Formula  System  Functional  Remark  Result
gaseous IrO(OH)2  name: dihydroxooxoiridium  CCSD(T)//ωB97X-D3(BJ)  not checked against measurements; a ground state's spin is unsure  adiabatic electron affinity (AEA) 1.92 eV; VDE of the anion 2.97 eV
gaseous Ni(iPr-amd)  name: (N,N'-diisopropylacetamidinato)nickel  B2GP-PLYP-D3(BJ)//ωB97X-D3(BJ)  not checked against measurements; lacks the spin-orbit correction  electron affinity (adiabatic, anion rearranged) 0.36 eV
gaseous CF3OO  name: trifluoromethylperoxyl radical  r2SCAN-D4//ωB97X-D3(BJ)  this method's mean absolute error is over its lab check's limit  adiabatic electron affinity (AEA) 2.24 eV
gaseous Ir(OH)  name: hydroxoiridium  ωB97M-V//ωB97X-D3(BJ)  not checked against measurements; a ground state's spin is unsure  adiabatic electron affinity (AEA) 1.16 eV
gaseous SiMe(OMe)  name: methoxo(methyl)silicon  r2SCAN-D4//ωB97X-D3(BJ)  not checked against measurements; more diffuse functions might bind the anion more; the ion is at best metastable  adiabatic electron affinity (AEA) 0.30 eV; VDE of the anion 0.45 eV
gaseous InCl(SMe)  name: chloro(methanethiolato)indium  ωB97M-V//ωB97X-D3(BJ)  not checked against measurements  adiabatic electron affinity (AEA) 2.83 eV
gaseous BH  name: boron monohydride  ωB97M-V//ωB97X-D3(BJ)  not checked against measurements; more diffuse functions might bind the anion more  adiabatic electron affinity (AEA) 0.14 eV; VDE of the anion 0.13 eV
gaseous Ga(Me-amd)  name: (N,N'-dimethylacetamidinato)gallium  PBE0-D3(BJ)//ωB97X-D3(BJ)  not checked against measurements; the ion is at best metastable; a dipole-bound anion wouldn't show in this basis  electron affinity (adiabatic, anion rearranged) -0.14 eV
gaseous HfBr(NMe2)3  name: bromotris(dimethylamido)hafnium  r2SCAN-D4//ωB97X-D3(BJ)  not checked against measurements; the ion is at best metastable; a dipole-bound anion wouldn't show in this basis  adiabatic electron affinity (AEA) -0.27 eV
gaseous (CH3)2NCHCH2OH  -  ωB97M-V//ωB97X-D3(BJ)  not checked against measurements  adiabatic electron affinity (AEA) 0.25 eV
gaseous Nb(O)Me  name: methyloxoniobium  r2SCAN-D4//ωB97X-D3(BJ)  not checked against measurements; a ground state's spin is unsure  adiabatic electron affinity (AEA) 0.96 eV; VDE of the anion 1.12 eV
gaseous Cu(acac)(NH3)  name: (acetylacetonato)(ammine)copper  r2SCAN-D4//ωB97X-D3(BJ)  not checked against measurements; the ion is at best metastable; a dipole-bound anion wouldn't show in this basis  AEA (anion consists of loosely bound fragments) -0.50 eV